Simulation summary

- monoclinic Ni<sub>2</sub>Ca<sub>3</sub>Sr<sub>2</sub> in C2/m, no. 12: DFT-PBEsol elastic-constant Debye temperature T<sub>D</sub> 213.1 K
- monoclinic AlTiN<sub>2</sub> in Cm, no. 8: DFT-r2SCAN near-Fermi-level density of states (DOS, window half-width ≈ 0.4 eV) 0.304 states/eV per atom, energy relative to the ordered P3m1 structure -79.24 meV atom⁻¹
- rhombohedral InRu<sub>4</sub>Nb<sub>3</sub> in R-3m, no. 166, +1.5% isotropic strain within the (0001) plane: DFT-r2SCAN computed band gap 0.00 eV
- AgIn in P6/mmm: DFT-r2SCAN length of lattice vector a 5.772 Å, cell parameter along the c axis 4.759 Å, crystal density 8.079 g/cm3, mean nearest-neighbour distance 2.892 Å
- tetragonal Co<sub>4</sub>Pd<sub>4</sub>Si<sub>3</sub>Ge in I4mm, no. 107: PET-OMat-S (machine-learned potential) ΔH<sub>f</sub> -0.49 eV/atom
- tetragonal TaRbCs<sub>2</sub>OF<sub>5</sub> in I4mm, no. 107: revTPSS (remark: doubtful: a missing or small moment may come from starting with too little spin, or none) near-Fermi-level density of states (DOS, window half-width ≈ 0.2 eV) 0.550 states/eV per atom
- alpha-selenious anhydride, -3.6% uniaxial strain parallel to [100]: GW (G0W0@r²SCAN) strong-absorption onset (α = 10 μm⁻¹) 5.756 eV, reflectance at 589 nm 11.00 %, index of refraction n for 589 nm light 1.993, optical constant k at λ = 589 nm 0.000, index of refraction n for 193 nm light 2.883, optical constant k at λ = 193 nm 0.825 [measured: unstrained SeO2 (P42/mbc): refractive index 1.76 (at 589 nm)]
- orthorhombic Sn<sub>3</sub>Ti<sub>2</sub> in Fdd2, no. 43: DFT-PBEsol computed band gap 0.00 eV
- tetragonal BiScZn in P4/nmm, no. 129: SCAN near-Fermi-level density of states (DOS, window half-width ≈ 0.2 eV) 0.493 states/eV per atom
- Pt2AgCu4 in R3m: DFT-r2SCAN length of lattice vector a 2.703 Å, cell parameter along the c axis 45.20 Å, crystal density 13.10 g/cm3, mean nearest-neighbour distance 2.572 Å
- orthorhombic SiPdGe in Pnma, no. 62: DFT-r2SCAN volume 16.9 Å3/atom
- tetragonal RuSr<sub>2</sub>Se<sub>4</sub> in I4/mmm, no. 139: SCAN near-Fermi-level density of states (DOS, window half-width ≈ 0.2 eV) 0.763 states/eV per atom
- hcp Ni in P63/mmc: SevenNet-l3i5 (machine-learned potential) (remark: without LO-TO splitting) ω<sub>max</sub>(Γ) 293 cm^-1
- tetragonal Lu<sub>2</sub>Ba<sub>3</sub>O<sub>6</sub> in I4/mmm, no. 139: MACE-MPA-0 (machine-learned potential) modulus of rigidity (Hill average) 31.03 GPa, VRH-averaged elastic modulus E 83.10 GPa, elastic modulus C<sub>11</sub> 125.6 GPa, elastic modulus C<sub>12</sub> 105.5 GPa, elastic modulus C<sub>13</sub> 50.10 GPa, elastic modulus C<sub>33</sub> 123.7 GPa
- hexagonal W<sub>4</sub>GeC<sub>2</sub>As in P-6m2, no. 187: DFT-PBEsol ΔH<sub>f</sub> 0.10 eV/atom
- MgSc2SiN4 in I-42m, on the lattice of MgGa2SiN4: mBJ computed minimum direct energy gap 4.250 eV
- BaY2Se3 in P-3m1, P-3m1 order: r²SCAN+rVV10 computed band gap 0.00 eV
- tetragonal ScKTe<sub>4</sub> in P4/nbm, no. 125: PBEsol+SOC near-Fermi-level density of states (DOS, window half-width ≈ 0.4 eV) 0.306 states/eV per atom
- monoclinic Ni<sub>2</sub>Ge<sub>3</sub> in C2/c, no. 15: DFT-PBEsol ΔH<sub>f</sub> -0.22 eV/atom
- rhombohedral CrB<sub>3</sub> in R-3m, no. 166: PET-OMat-S (machine-learned potential) ΔH<sub>f</sub> -0.27 eV/atom
- monoclinic PbGe<sub>7</sub>SeTe<sub>7</sub> in Cm, no. 8: DFT-PBEsol (remark: doubtful: the gap is so narrow that the bands may be inverted) electron band mass 0.36 m0
- NbW2Co4 in I4mm: WC (remark: doubtful: it includes the strain energy of another functional's geometry) ΔH<sub>f</sub> 0.19 eV/atom
- cubic cerium gallate in Pm-3m, no. 221: DFT-PBEsol computed band gap 0.00 eV
- tetragonal Sn<sub>2</sub>Pd<sub>2</sub>Y in I4/mmm, no. 139: DFT-PBEsol volume 21.4 Å3/atom